Computed values

| Crystal | Space group | System | Method | Remark | Result |
|---|---|---|---|---|---|
| wurtzite GaN alloyed with Ca and Ti at 8.33% and 8.33% of the cation sites, respectively | - | (0001) layer, -2% biaxial strain, one quasi-random Ga40Ca4Ti4N48 structure, lowest polarization-inversion path found with no constraint on the path, 48 formula units | PBEsol | not checked against measurements | energy barrier for polarization reversal 95.0 meV per formula unit |
| thermal ALD of MoSi2 on Mo/Si-terminated tetragonal MoSi2(110) from MoI4, then SiHCl3, then H2 | - | doses: 10 Pa for 2 s then 100 Pa for 10 s then 100 Pa for 10 s, with 5 s purges | a mean-field microkinetic model on rev-vdW-DF2 (worse than guessing on published processes) | this model missed its lab check; growth from the precursor alone may be false; some by-products' volatility is assumed; no growth of MoSi2; that may be false, as this functional puts deposition too far uphill | net Mo loading per cycle at T = 100 °C 0.00 atoms/nm²; net Si loading per cycle at T = 100 °C 0.00 atoms/nm² |
| amorphous Ga-Zn oxide (Ga:Zn = 2:1) | - | Ga atom (neighbours O at 1.86, 1.97, 2.04 and 2.09 Å; H at 1.60 Å; nearest metal Zn at 2.91 Å; 1.6 Å from the defect) at an O vacancy holding two H (charge 0; as two H on metals; the missing O was bonded to 2 Ga and 2 Zn; nearest metals Zn at 1.7 Å, Ga at 2.0 Å, Ga at 2.2 Å, Zn at 2.4 Å and Zn at 3.5 Å) | LAK ΔSCF on r²SCAN geometries | not checked against measurements; a learned potential made the glass | Ga 2p chemical shift in binding energy, referenced to the average of all Ga sites in the defect-free film -0.06 eV |
| magnesium volume diffusion in crystalline fcc iridium | - | - | r2SCAN | this method missed its lab check | energy of Mg in the substitutional position above its ground-state configuration there 0.00 eV; relative energy of the substitutional Mg–vacancy pair on Ir sites, referenced to the most stable Mg state there 1.59 eV |
| the gas-phase protolysis Mo(NH2)2F4 + NH3 → Mo(NH2)3F3 + HF | - | - | transition-state theory with Eckart tunneling on CCSD(T)//ωB97X-D3(BJ) | the same calculation in ωB97M-V missed its lab check on rates; its basis overbinds saddles with such heavy atoms, so the barrier is probably too low | log10 rate constant (cm3 molecule-1 s-1, 100 °C, high-P limit) -21.4; log10 rate constant (cm3 molecule-1 s-1, 200 °C, high-P limit) -19.8; log10 rate constant (cm3 molecule-1 s-1, 300 °C, high-P limit) -18.7; log10 rate constant (cm3 molecule-1 s-1, 400 °C, high-P limit) -18.0 |
| vicinal 4H-SiC(0001) surface with bilayer steps and H termination | - | reaction AlCH3(g) + H* → AlH(CH3)* (insertion in a surface bond) at a surface C atom at a step's edge, 2.62 nm² supercell | RPBE//r²SCAN+rVV10 | not checked against measurements; a barrierless path may exist | barrier height referenced to the adsorbed state 1.23 eV; saddle-point energy relative to the separated reactants 1.26 eV; Ea,rev 1.93 eV; overall barrier height, largest energy difference between any state and a later, higher one 1.26 eV |
| CH2CHCHCH2-precovered Ru(0001) (1.9 CH2CHCHCH2 per nm²) with adsorbed Ru(CH2CHCHCH2)(CO)3 | - | supercell area of 1.59 nm² | RPBE//rev-vdW-DF2 | the same calculation in rev-vdW-DF2 missed its lab check on clean surfaces; a ligand is bound by another atom than usual | binding energy to the surface (negative if bound) -1.02 eV; adsorption energy penalty vs. the clean surface (positive = weaker binding) 0.58 eV |
| wurtzite gallium(III) nitride | #186 | complex of S on the N site and a vacancy on the N sublattice (SN–VN), charge +1, spin 1/2, about C1 symmetry, nucleus: Ga with 4 N at 1.94 to 1.95 Å, 5.46 Å from the atom with the most spin | r²SCAN on HSE06 geometries | the isotropic part lacks core polarization; in a test radical the isotropic part was over 25% off the all-electron value | isotropic hyperfine parameter a(⁶⁹Ga) 52.6 MHz; b(⁶⁹Ga) (axial hf term, A∥ = a + 2b) 2.09 MHz |
| germanium vacancy close to the interface between SiO2 and Si0.5Ge0.5(001) strained to the Si lattice constant | - | 3.3 Å deep in Si0.5Ge0.5 from interface 2, site coordinated by 2 Ge and 2 Si | HSE06 | one site in one model; one charge is only metastable; not converged with the cell's size; this method missed its lab check | trap energy ET − EV for the +1/0 transition, with respect to the Si0.5Ge0.5 valence band -0.14 eV; trap level (+1/0) below EC of Si0.5Ge0.5 0.87 eV; thermodynamic charge-state transition energy (+1/0) measured from the valence band top of amorphous SiO2 4.55 eV; separation between the amorphous SiO2 conduction-band edge and the +1/0 trap level, EC − Et 2.92 eV |
| SiH2Cl2* → SiH2Cl* + Cl* step on NiSi2(111) with Si termination and 8.7 Cl per nm² preadsorbed | - | supercell area of 1.15 nm² | harmonic transition-state theory on optB88-vdW//rev-vdW-DF2 | the same calculation in rev-vdW-DF2 missed its lab check on clean surfaces' barriers; the surface itself rearranges; the barrier may be too high, as the path starts above the reactants' lowest state; the layer rearranges into a higher form than its reference, and a lower one may exist | log10(kf/s⁻¹) at 200 °C -22.1; log10(kf/s⁻¹) at 300 °C -16.3; log10(kf/s⁻¹) at 400 °C -12.2 |
| wurtzite ZnO(10-10), hydroxylated with 3.0 nm⁻² terminal OH, 3.0 nm⁻² bridging OH and 3.0 nm⁻² H2O | - | reaction O-H* + Ta(NMe2)5 → O-Ta(NMe2)4* + HNMe2 (first ligand exchange), 1.34 nm² supercell | HSE06-D3(BJ)//r²SCAN+rVV10 | r2SCAN+rVV10 missed its lab check on barriers; a barrierless path may exist; crowded by its periodic images | barrier height referenced to the adsorbed state 0.08 eV; saddle-point energy relative to the separated reactants -0.89 eV; ΔE‡_rev (adsorbed products) 0.30 eV |
| zinc-blende indium(III) phosphide | #216 | antisite In on the P sublattice (InP), charge +1, spin 3/2, about Td symmetry, nucleus: P with 4 In at 2.54 to 2.56 Å, 4.24 Å from the atom with the most spin, mean of 12 alike | HSE06 | - | site spin magnetisation (Voronoi-cell integration) 0.063 electrons; l = 0 projected spin population in the atom's PAW sphere 0.004 electrons; integrated p spin density inside the atomic PAW sphere 0.033 electrons; d contribution to the site's PAW-sphere spin magnetisation 0.001 electrons |